First-principles data

Formula  Symmetry  System  Method  Remark  Result
4H-carborundum  -  Ta incorporated on the Si sublattice, Si_k site, net magnetic moment 0 μB when the charge is +1 and 1 μB when it is 0  r2SCAN + one-dimensional multiphonon theory with HSE06 coupling  from an extrapolated curve; other routes probably dominate; depends on where the coupling is taken; such values missed their lab check badly, and real capture can be far faster  electron capture cross-section σn at 300 K via direct multiphonon emission, defect charge q = +1 before capture 1.2e-16 cm²
InGaZnO4  P2/m  Os on Ga's site, with its cations ordered, net spin 2 μB at charge +3 and 1 μB at charge +2  HSE06 + one-dimensional multiphonon theory  the carrier changes its orbital on the way; other routes probably dominate; the repulsion is overstated; such values missed their lab check badly, and real capture can be far faster  hole capture cross-section σp at 300 K via direct multiphonon emission, defect charge q = +2 before capture 1.5e-22 cm²; hole capture cross-section σp at 150 K via direct multiphonon emission, defect charge q = +2 before capture 2.7e-24 cm²; hole capture cross-section σp at 450 K via direct multiphonon emission, defect charge q = +2 before capture 9.3e-22 cm²; Cp (300 K, direct multiphonon capture, defect charge q = +2 before capture) 1.2e-15 cm³/s; apparent activation energy Eσ for hole capture at charge +2, from the cross-section near 300 K 0.13 eV
baddeleyite-type hafnium(IV) oxide  -  Mo at an interstitial site, net spin moment: 1 μB for charge +3, 2 μB for charge +2, metastable defect configuration for charge +2  DD-r2SCAN + one-dimensional multiphonon theory with HSE06 coupling  a lower electronic state was found; from an extrapolated curve; other routes probably dominate; such values missed their lab check badly, and real capture can be far faster  electron capture cross-section σn at 300 K via direct multiphonon emission, defect charge q = +3 before capture 9.5e-21 cm²
beta-trisilicon tetranitride  -  As incorporated on the Si sublattice, net spin moment: 1 μB for charge -2, 0 μB for charge -3  HISS + one-dimensional multiphonon theory with HSE06 coupling  it has rearranged away from the named sites; one charge is never the lowest (negative U); other routes probably dominate; the repulsion is overstated; such values missed their lab check badly, and real capture can be far faster  electron capture cross-section σn at 300 K via direct multiphonon emission, defect charge q = -2 before capture 1.3e-21 cm²
α-quartz silicon(IV) oxide  P3_221  Fe at an interstitial site, net spin moment: 3 μB for charge -1, 2 μB for charge -2, metastable defect configuration for charge -1  DD-r2SCAN + one-dimensional multiphonon theory with HSE06 coupling  a real capture probably passes through an excited state; the repulsion is overstated; such values missed their lab check badly, and real capture can be far faster  electron capture cross-section σn at 300 K via direct multiphonon emission, defect charge q = -1 before capture 2.5e-19 cm²
monoclinic ZrO2  P21/c  Ca on Zr's site, net spin 1 μB at charge -1 and 0 μB at charge -2  r2SCAN + one-dimensional multiphonon theory with HSE06 coupling  one charge is never the lowest (negative U); the host also self-traps holes; from an extrapolated curve; near or past the s-wave limit, so it only shows fast capture; such values missed their lab check badly, and real capture can be far faster  hole capture cross-section σp at 300 K via direct multiphonon emission, defect charge q = -2 before capture 1.5e-13 cm²
gallium mononitride (GaN)  -  Ga vacancy defect, net spin moment: 1 μB for charge -2, 0 μB for charge -3  HSE06 + one-dimensional multiphonon theory  such values missed their lab check badly, and real capture can be far faster  electron capture cross-section σn at 300 K via direct multiphonon emission, defect charge q = -2 before capture 2.3e-20 cm²; electron capture cross-section σn at 150 K via direct multiphonon emission, defect charge q = -2 before capture 2.5e-21 cm²; electron capture cross-section σn at 450 K via direct multiphonon emission, defect charge q = -2 before capture 6.6e-20 cm²; electron trapping coefficient at 300 K via direct multiphonon emission, trap charge state -2 prior to capture 5.9e-13 cm³/s; apparent activation energy for thermally activated electron capture, from σn(T) near 300 K, capture at charge -2 0.07 eV
wurtzite ZnO  P63mc  Mn on Zn's site, net spin 4 μB at charge +1 and 5 μB at charge 0  DD-r2SCAN + one-dimensional multiphonon theory with HSE06 coupling  the carrier changes its orbital on the way; from an extrapolated curve; such values missed their lab check badly, and real capture can be far faster  hole capture cross-section σp at 300 K via direct multiphonon emission, defect charge q = 0 before capture 5.4e-15 cm²